DFT results

Crystal  Space group  System  Functional  Remark  Result
InAg₂Au₃  Pmmn  neutral gold on the silver site, 24-atom cell, μi = μi(pure element)  HSE06  doubtful: it includes the strain energy of another functional's geometry  ΔEf -0.06 eV
SiN2  Pa-3  Pt substituting for Si, 1 in 8  HSE06  -  theoretical largest spacing between adjacent energy levels near the Fermi level 4.855 eV; theoretical HOMO-LUMO gap 4.855 eV